formula & space group & case & functional & remark & result \\
\hline
VPd(001) & P4/nmm, #129 & 17.8 Å thin film & r²SCAN+D3(BJ)+SOC & - & density of states N(E) averaged over approximately E$_F$ ± 0.2 eV 1.212 states/eV per atom \\
SrPdGa2 & R-3m & (11-20) surface, 4.3 Å film & DFT (LDA) & - & density of states N(E) averaged over approximately E$_F$ ± 0.2 eV 0.597 states/eV per atom \\
ScTi$_3$(001) & Pmmn, #59 & 20.9 Å thin film & DFT (r2SCAN) & - & density of states N(E) averaged over approximately E$_F$ ± 0.2 eV 1.160 states/eV per atom \\
SnGe$_3$(10$\bar{1}$0) & R$\bar{3}$, #148 & 9.0 Å thin film & DFT (PBEsol) & doubtful & density of states N(E) averaged over approximately E$_F$ ± 0.2 eV 0.300 states/eV per atom \\
Tc$_2$P$_3$(100) & C2/m, #12 & 20.4 Å thin film & DFT (r2SCAN) & - & density of states N(E) averaged over approximately E$_F$ ± 0.2 eV 0.351 states/eV per atom \\
MnAl & Pm-3m & (110) surface, 14.4 Å film & optB86b-vdW & - & density of states N(E) averaged over approximately E$_F$ ± 0.2 eV 1.011 states/eV per atom; electron spin polarization in an energy window around E$_F$ -42.19 %; highest spin moment of any atom 3.346 μB \\
IrAl$_3$(001) & Cmcm, #63 & 4.2 Å thin film & DFT (PBEsol) & - & density of states N(E) averaged over approximately E$_F$ ± 0.2 eV 0.728 states/eV per atom \\
TiPdNiAl & F-43m & (110) surface, 10.6 Å film & hybrid DFT (HSE06) & - & density of states N(E) averaged over approximately E$_F$ ± 0.2 eV 0.483 states/eV per atom \\
Ru$_3$PtGeSi$_3$ & P4mm, #99 & - & DFT (r2SCAN) & - & density of states N(E) averaged over approximately E$_F$ ± 0.2 eV 0.369 states/eV per atom \\
TiPdGe(11$\bar{2}$0) & P$\bar{6}$m2, #187 & 4.3 Å thin film & rMS-RPBEl & - & density of states N(E) averaged over approximately E$_F$ ± 0.2 eV 0.966 states/eV per atom \\
La$_2$PtSe & R$\bar{3}$m, #166 & - & DFT (PBEsol) & - & density of states N(E) averaged over approximately E$_F$ ± 0.2 eV 0.644 states/eV per atom; isotropic shear modulus μ (Hill approximation) 26.98 GPa; Young's modulus (Voigt–Reuss–Hill average) 71.89 GPa; C$_{11}$ 106.3 GPa; C$_{12}$ 45.67 GPa; C$_{13}$ 55.05 GPa \\
CaCoNi2Ga4 & R-3m & - & AM05 & - & density of states N(E) averaged over approximately E$_F$ ± 0.2 eV 0.545 states/eV per atom \\
BaZrP$_2$(11$\bar{2}$0) & R$\bar{3}$m, #166 & 5.9 Å thin film & DFT (PBEsol) & - & density of states N(E) averaged over approximately E$_F$ ± 0.2 eV 0.621 states/eV per atom \\
NbGa & I41/amd & (110) surface, 7.7 Å film & hybrid DFT (HSE06) & - & density of states N(E) averaged over approximately E$_F$ ± 0.2 eV 0.382 states/eV per atom \\
SnPtGe & F-43m & - & HISS & - & density of states N(E) averaged over approximately E$_F$ ± 0.2 eV 0.289 states/eV per atom; average v$_F$ 9.653 10⁵ m/s \\
Mg$_2$NiGa$_3$ & - & (010)-oriented film, around 8 Å in thickness, indices relative to the ordered structure's axes, outermost Mg exchanged for Cd & DFT (LDA) & doubtful & density of states N(E) averaged over approximately E$_F$ ± 0.2 eV 0.394 states/eV per atom \\
MgYbGa$_4$(11$\bar{2}$0) & P$\bar{6}$m2, #187 & 6.5 Å thin film & hybrid DFT (HSE06) & - & density of states N(E) averaged over approximately E$_F$ ± 0.2 eV 0.277 states/eV per atom \\
BaAg$_2$GaGe(100) & P4/nmm, #129 & 6.8 Å thin film & hybrid DFT (HSE06) & doubtful & density of states N(E) averaged over approximately E$_F$ ± 0.2 eV 0.439 states/eV per atom \\
Ta$_3$Mo$_8$(100) & C2/m, #12 & 11.3 Å thin film & hybrid DFT (HSE06) & - & density of states N(E) averaged over approximately E$_F$ ± 0.2 eV 0.544 states/eV per atom \\
Mg$_2$Pd$_5$Al(100) & Pbam, #55 & 10.8 Å thin film & vdW-DF2 & - & density of states N(E) averaged over approximately E$_F$ ± 0.2 eV 0.310 states/eV per atom \\
MgZr3 & R-3m & (11-20) surface, 12.7 Å film & DFT (PBEsol) & - & density of states N(E) averaged over approximately E$_F$ ± 0.2 eV 1.237 states/eV per atom \\
Ta$_5$Sn & Cmmm, #65 & - & DFT (r2SCAN) & - & density of states N(E) averaged over approximately E$_F$ ± 0.2 eV 0.626 states/eV per atom \\
Ti$_2$Zn$_5$Si(100) & Pbam, #55 & 10.9 Å thin film & hybrid DFT (HSE06) & - & density of states N(E) averaged over approximately E$_F$ ± 0.2 eV 0.377 states/eV per atom \\
Sr$_2$Ni$_3$(100) & Immm, #71 & 6.3 Å thin film & MGGAC & - & density of states N(E) averaged over approximately E$_F$ ± 0.2 eV 0.868 states/eV per atom \\